PBE gives the calcium lead ruthenium oxide CaPbRu2O6 [P4/mmm] a ρ of 7.323 g/cm³, a mean nearest-neighbour distance of 2.130 Å, a lattice parameter a of 3.953 Å, a unit-cell edge length c of 7.914 Å and a mean bond length between the Ru site and its 6 nearest neighbours of 1.978 Å. PBEsol gives NiAg [P-6m2] a ρ of 10.17 g/cm³, a mean nearest-neighbour distance of 2.674 Å, a lattice parameter a of 2.684 Å, a unit-cell edge length c of 4.359 Å and a mean bond length between the Ni site and its 12 nearest neighbours of 2.679 Å. PBE+D3(BJ) predicts that ordered InSe0.5S0.5 [P-3m1] (remark: doubtful) has a ρ of 5.071 g/cm³ and a unit-cell edge length c of 16.45 Å. r²SCAN gives ordered In0.75Al0.125Ga0.125P [Amm2] a ρ of 5.322 g/cm³, a mean nearest-neighbour distance of 2.534 Å, a lattice parameter a of 10.66 Å, a cell length b of 7.769 Å, a unit-cell edge length c of 7.788 Å and a mean bond length between the P site and its 2 nearest neighbours of 2.576 Å. PBEsol predicts that Ru3Co6Ag5 [P3m1] has a ρ of 10.66 g/cm³, a mean nearest-neighbour distance of 2.523 Å, a lattice parameter a of 2.667 Å, a unit-cell edge length c of 30.26 Å and a mean bond length between the Ag site and its 12 nearest neighbours of 2.751 Å. rev-vdW-DF2 gives FePTe3 [C2/m] a ρ of 6.411 g/cm³, a mean nearest-neighbour distance of 2.481 Å, a lattice parameter a of 6.731 Å, a cell length b of 11.70 Å, a unit-cell edge length c of 6.561 Å and a conventional-cell β of 109.6 °. PBE gives Sr2PtSeO6 [I4/m] a ρ of 6.986 g/cm³, a mean nearest-neighbour distance of 2.128 Å, a lattice parameter a of 5.611 Å, a unit-cell edge length c of 8.232 Å and a mean bond length between the Se site and its 6 nearest neighbours of 2.009 Å. PBEsol gives layered perovskite MoO4Sr2 a ρ of 5.757 g/cm³, a mean nearest-neighbour distance of 2.120 Å, a lattice parameter a of 3.884 Å, a unit-cell edge length c of 12.81 Å and a mean bond length between the Mo site and its 6 nearest neighbours of 1.993 Å. Experiment gives MoO4Sr2 (I4/mmm) a = 3.92, c = 12.84 Å (K2MgF4 type). PBE predicts that CGe2Pb3 [I-4m2] has a ρ of 7.672 g/cm³, a mean nearest-neighbour distance of 2.587 Å, a lattice parameter a of 4.252 Å, a unit-cell edge length c of 18.65 Å and a d_avg (Pb site to first-shell neighbours) of 2.587 Å. rVV10 predicts that the tantalum tungsten oxide TaWO4 [P-6m2] has a ρ of 9.762 g/cm³, a mean nearest-neighbour distance of 2.082 Å, a lattice parameter a of 2.929 Å, a unit-cell edge length c of 9.819 Å and a mean bond length between the O site and its 3 nearest neighbours of 2.082 Å. r²SCAN+D3(BJ) predicts that SnSbBr [P3m1] has a ρ of 5.490 g/cm³, a mean nearest-neighbour distance of 2.943 Å, a lattice parameter a of 4.296 Å, a unit-cell edge length c of 6.063 Å and a mean bond length between the Sb site and its 3 nearest neighbours of 2.816 Å. PBEsol predicts that CaCr4S8 [R-3m] (spins alternating (10-10) planes) has a ρ of 3.337 g/cm³ and a mean nearest-neighbour distance of 2.362 Å. PBEsol predicts that rutile NbO2 has a ρ of 5.932 g/cm³, a mean nearest-neighbour distance of 2.013 Å, a lattice parameter a of 4.923 Å, a unit-cell edge length c of 2.885 Å and a mean bond length between the Nb site and its 6 nearest neighbours of 2.043 Å. Experimentally, NbO2 (P42/mnm) has a density of 5.9 g/cm³ (rutile type) and a = 4.84 Å (rutile). PBEsol predicts that A15 IrNb3 has a ρ of 11.73 g/cm³, a mean nearest-neighbour distance of 2.630 Å, a lattice parameter a of 5.109 Å and a mean bond length between the Ir site and its 12 nearest neighbours of 2.856 Å. In experiments on it, the density is 11.52 g/cm³ and a = 5.135 Å (A15). PBEsol gives O2Sb [P4_2/mnm] a ρ of 6.249 g/cm³, a mean nearest-neighbour distance of 2.134 Å, a lattice parameter a of 4.931 Å, a unit-cell edge length c of 3.361 Å and a shortest distance between antimony and a neighbouring atom of 2.134 Å. As measured, O2Sb (phase not stated) has a density of 6.64 g/cm³ (artificial, from specific gravity). PBEsol gives the titanium niobium selenide TiNbSe4 [R-3m] a ρ of 6.712 g/cm³, a mean nearest-neighbour distance of 2.582 Å, a lattice parameter a of 4.779 Å, a unit-cell edge length c of 17.14 Å and a mean bond length between the Se site and its 4 nearest neighbours of 2.725 Å. PBE+D3(BJ) predicts that the hafnium tin telluride Hf2SnTe6 [P-3m1] has a ρ of 7.723 g/cm³, a mean nearest-neighbour distance of 2.898 Å, a lattice parameter a of 3.958 Å, a unit-cell edge length c of 19.67 Å and a mean bond length between the Te site and its 3 nearest neighbours of 2.898 Å. PBEsol gives cuprite-type Ag2O a ρ of 7.396 g/cm³, a mean nearest-neighbour distance of 2.037 Å, a lattice parameter a of 4.704 Å and a mean bond length between the Ag site and its 2 nearest neighbours of 2.037 Å. When Ag2O (Pn-3m) is measured, the density is 7.14 g/cm³ (298 K) and a = 4.74 Å (C3 (cuprite type), diffraction). PBEsol gives cubic perovskite CrO3Sr a ρ of 5.745 g/cm³, a mean nearest-neighbour distance of 2.049 Å, a lattice parameter a of 3.785 Å and a mean bond length between the Cr site and its 6 nearest neighbours of 1.893 Å. As measured, CrO3Sr (Pm-3m) has a = 3.82 Å (cubic perovskite, synthesised at high pressure). PBEsol predicts that the cadmium copper sulfide CdCuS2 [P3m1] has a ρ of 4.866 g/cm³, a mean nearest-neighbour distance of 2.337 Å, a lattice parameter a of 3.842 Å, a unit-cell edge length c of 12.82 Å and a mean bond length between the Cu site and its 4 nearest neighbours of 2.278 Å. PBEsol gives the barium europium vanadium oxide BaEuV2O6 [P4/mmm] a ρ of 7.056 g/cm³, a mean nearest-neighbour distance of 2.082 Å, a lattice parameter a of 5.464 Å, a unit-cell edge length c of 3.840 Å and a mean bond length between the V site and its 6 nearest neighbours of 1.929 Å. PBE predicts that the sodium lanthanum aluminum germanide NaLaAl2Ge2 [Pmm2] has a ρ of 4.184 g/cm³, a mean nearest-neighbour distance of 2.736 Å, a lattice parameter a of 4.298 Å, a cell length b of 4.513 Å, a unit-cell edge length c of 7.388 Å and a mean bond length between the Na site and its 12 nearest neighbours of 3.348 Å. PBEsol predicts that cubic perovskite KNbO3 (+2.25% biaxial strain in the (001) plane) has a ρ of 4.550 g/cm³, a mean nearest-neighbour distance of 2.174 Å, a minimum first-shell coordination distance d_min of K of 2.840 Å, a longest center-to-vertex distance in the K coordination polyhedron of 2.882 Å and a lattice strain perpendicular to the (001) planes of -0.781 %. In the lab, unstrained KNbO3 (cubic perovskite, Pm-3m) shows a density of 4.634 g/cm³ (calculated from crystal structure). LDA gives the calcium zinc oxide CaZnO2 [P3m1] a ρ of 4.093 g/cm³, a mean nearest-neighbour distance of 2.003 Å, a lattice parameter a of 3.461 Å, a unit-cell edge length c of 5.376 Å and a mean bond length between the Ca site and its 4 nearest neighbours of 2.157 Å. PBE gives Sc2Ni2N3Cl3 [P-6m2] a ρ of 3.873 g/cm³, a mean nearest-neighbour distance of 2.149 Å, a lattice parameter a of 3.548 Å, a unit-cell edge length c of 13.98 Å and a d_avg (Ni site to first-shell neighbours) of 2.045 Å. PBEsol predicts that PdCoSi4 [R-3m] has a ρ of 5.491 g/cm³, a mean nearest-neighbour distance of 2.317 Å, a lattice parameter a of 3.859 Å, a unit-cell edge length c of 19.54 Å and a mean bond length between the Pd site and its 8 nearest neighbours of 2.465 Å. PBEsol predicts that the strontium niobium ruthenium oxide Sr2NbRuO6 [P4/mbm] has a ρ of 6.228 g/cm³, a mean nearest-neighbour distance of 2.084 Å, a lattice parameter a of 5.595 Å and a unit-cell edge length c of 7.926 Å. PBE predicts that the strontium zirconium lead oxide Sr2ZrPbO6 [P4/mmm] has a ρ of 6.277 g/cm³, a mean nearest-neighbour distance of 2.266 Å, a lattice parameter a of 5.962 Å, a unit-cell edge length c of 4.239 Å and a mean bond length between the Sr site and its 12 nearest neighbours of 2.987 Å. PBE predicts that MgZnIn4N4F4 [F-43m] has a ρ of 5.434 g/cm³, a mean nearest-neighbour distance of 2.081 Å, a lattice parameter a of 9.407 Å and a mean bond length between the In site and its 3 nearest neighbours of 2.221 Å. PBEsol gives the zirconium molybdenum nitride ZrMoN2 [P-6] a ρ of 7.831 g/cm³, a mean nearest-neighbour distance of 2.113 Å, a lattice parameter a of 5.214 Å, a unit-cell edge length c of 5.816 Å and a mean bond length between the Mo site and its 6 nearest neighbours of 2.131 Å. PBEsol gives ordered Mg0.5Zn0.5GeO2 [P3m1] a ρ of 4.459 g/cm³, a mean nearest-neighbour distance of 2.011 Å, a lattice parameter a of 3.237 Å, a unit-cell edge length c of 12.27 Å and a mean bond length between the Ge site and its 4 nearest neighbours of 2.237 Å. PBE gives ordered CaZr0.5Ti0.5O3 [P4/mmm] a ρ of 4.042 g/cm³, a mean nearest-neighbour distance of 2.142 Å, a lattice parameter a of 5.661 Å, a unit-cell edge length c of 4.041 Å and a mean bond length between the Ca site and its 12 nearest neighbours of 2.840 Å.